We ran r2SCAN on HSE06 geometries on a nitrogen–titanium defect pair (N_O–Ti_Hf) in monoclinic HfO₂ (charge 0, spin 1/2, on the O site with 3 Hf at a mean 2.08 Å, about C1 symmetry, nucleus: Ti with 6 O at 1.87 to 2.29 Å and 1 N at 1.95 Å, part of the defect, 1.95 Å from the atom with the most spin) (remark: transition-metal guests' couplings missed their lab check; this charge is never the stable one; in a test radical the isotropic part was over 25% off the all-electron value) and found that its isotropic hyperfine parameter a for ⁴⁷Ti is 7.28 MHz and its axial component of the ⁴⁷Ti hyperfine tensor, (A∥ − a_iso)/2 is -0.36 MHz. We ran DFT-HSE06 on an aluminum–fluorine defect pair (Al_Ti–F_O) in rutile TiO₂ (charge -1, spin 1/2, about C1 symmetry, nucleus: Ti with 6 O at 1.92 to 2.00 Å, 3.57 Å from the atom with the most spin, mean of 2 alike) (remark: hardly checked against measurements for such a metal; much of the isotropic part may be the PAW potential's error; the orbital term is left out, and may be large) and found that its isotropic hyperfine parameter a for ⁴⁷Ti is -2.48 MHz. When a boron–titanium defect pair (B_Mg–Ti_Mg) in cubic MgO (space group Fm3̄m, cubic) (charge +1, spin 1, about C1 symmetry, nucleus: Ti with 6 O at 2.08 to 2.25 Å, part of the defect and with the most spin) is calculated with r2SCAN on HSE06 geometries (remark: transition-metal guests' couplings missed their lab check; much of the isotropic part may be the PAW potential's error; the orbital term is left out, and may be large; in a test radical the isotropic part was over 25% off the all-electron value), the isotropic hyperfine parameter a for ⁴⁷Ti is 20.2 MHz.